Computed values

We ran r2SCAN on PdAgAl2 in P4/mmm and found that its ρλ figure of merit along the worst transport axis is 11.6 ×10⁻¹⁶ Ω m².